Formula; System; Functional; Remark; Result
heavily carbon-doped BAs (F-43m, 2.3×10²¹ dopant atoms/cm³ on 6.25% of the arsenic sites); periodically doped with neutral impurities, r2SCAN cell parameters from before doping, excluding SOC; TASK on r2SCAN geometries; not checked against measurements; "valence band maximum minus Fermi energy for the pristine crystal with an equal number of holes in the rigid-band picture 0.669 eV; electronic density of states at EF from the undoped band structure, held rigid with the same number of valence band holes 5.8e+21 per eV per cm³"
γ-InSe:Zn (R3m) with 2% of In replaced by Zn (3.4 × 10^20 cm^-3); bulk layered, fixed cell of the undoped crystal (r2SCAN+rVV10), periodic neutral dopants, lower-half site (along z) with 3 Se and 1 In nearest neighbors, 3m site, SOC excluded; TASK on r2SCAN+rVV10 geometries; "not checked against measurements; another form is close in energy, and other methods may prefer it"; "energy difference between the valence band edge and the Fermi level (Ev − EF) 0.223 eV; Fermi level position below the conduction band minimum 1.697 eV"
diamond (space group Fd-3m) doped with 3.12 at.% substitutional boron on carbon sites (5.5×10²¹ atoms/cm³); periodically doped with neutral impurities, r2SCAN cell parameters from before doping, excluding SOC; HSE06 on r2SCAN geometries; "not checked against measurements; the Fermi level is uncertain"; "energy difference between the valence band edge and the Fermi level (Ev − EF) 0.802 eV; Fermi level position below the conduction band minimum 5.787 eV"
GaSb (F-43m) with Cd on 3.12% of the Ga sites (5.5×10²⁰ cm⁻³); periodic array of neutral dopants, at the undoped r2SCAN+rVV10 lattice, no spin-orbit coupling; r2SCAN; not checked against measurements; "energy difference between the valence band edge and the Fermi level (Ev − EF) 0.244 eV; Fermi level position below the conduction band minimum 0.725 eV"
germanium (space group Fd-3m) substitutionally doped with cadmium to 6.8×10²⁰ atoms/cm³ (1.56 atomic percent); neutral dopants in a periodic supercell, undoped r2SCAN lattice parameters, without SOC, CBM taken at L; LAK on r2SCAN geometries; not checked against measurements; "valence band maximum minus Fermi energy for the pristine crystal with an equal number of holes in the rigid-band picture 0.486 eV; electronic density of states at EF from the undoped band structure, held rigid with the same number of valence band holes 4.9e+21 per eV per cm³"
ZnSe (F-43m) with Na on 6.25% of the Zn sites (1.4×10²¹ cm⁻³); periodic array of neutral dopants, at the undoped r2SCAN lattice, no spin-orbit coupling; LAK on r2SCAN geometries; not checked against measurements; depth of the Fermi level below the VBM (pristine host, same hole density, compensating jellium) 0.219 eV
mercury-doped InAs (F-43m) with a dopant concentration of 5.6×10²⁰ atoms/cm³ (3.12% of the indium replaced); regular array of uncharged dopant atoms, r2SCAN+rVV10-optimized cell of the undoped host, spin-orbit effects omitted; LAK on r2SCAN geometries; not checked against measurements; depth of the Fermi level below the VBM (pristine host, same hole density, compensating jellium) 0.175 eV
InAs (F-43m) with Ca on 6.25% of the In sites (1.1×10²¹ cm⁻³); periodic array of neutral dopants, at the undoped r2SCAN+rVV10 lattice, no spin-orbit coupling; HSE06 on r2SCAN geometries; not checked against measurements; "valence band maximum minus Fermi energy for the pristine crystal with an equal number of holes in the rigid-band picture 0.295 eV; electronic density of states at EF from the undoped band structure, held rigid with the same number of valence band holes 6e+21 per eV per cm³"
heavily mercury-doped InAs (F-43m, 1.1×10²¹ dopant atoms/cm³ on 6.25% of the indium sites); regular array of uncharged dopant atoms, r2SCAN+rVV10-optimized cell of the undoped host, spin-orbit effects omitted; LAK on r2SCAN geometries; not checked against measurements; "valence band maximum minus Fermi energy for the pristine crystal with an equal number of holes in the rigid-band picture 0.273 eV; electronic density of states at EF from the undoped band structure, held rigid with the same number of valence band holes 6.5e+21 per eV per cm³"
cadmium-doped GaP (F-43m) with a dopant concentration of 3.9×10²⁰ atoms/cm³ (1.56% of the gallium replaced); periodically doped with neutral impurities, r2SCAN cell parameters from before doping, excluding SOC; TASK on r2SCAN geometries; not checked against measurements; "valence band maximum minus Fermi energy for the pristine crystal with an equal number of holes in the rigid-band picture 0.145 eV; electronic density of states at EF from the undoped band structure, held rigid with the same number of valence band holes 4e+21 per eV per cm³"
heavily silicon-doped BP (F-43m, 2.7×10²¹ dopant atoms/cm³ on 6.25% of the phosphorus sites); periodically doped with neutral impurities, r2SCAN cell parameters from before doping, excluding SOC; LAK on r2SCAN geometries; not checked against measurements; "valence band maximum minus Fermi energy for the pristine crystal with an equal number of holes in the rigid-band picture 0.556 eV; electronic density of states at EF from the undoped band structure, held rigid with the same number of valence band holes 7.8e+21 per eV per cm³"
carbon-doped InSb (F-43m) with a dopant concentration of 2.3×10²⁰ atoms/cm³ (1.56% of the antimony replaced); regular array of uncharged dopant atoms, r2SCAN+rVV10-optimized cell of the undoped host, spin-orbit effects omitted; r2SCAN; not checked against measurements; "valence band maximum minus Fermi energy for the pristine crystal with an equal number of holes in the rigid-band picture 0.128 eV; electronic density of states at EF from the undoped band structure, held rigid with the same number of valence band holes 2.7e+21 per eV per cm³"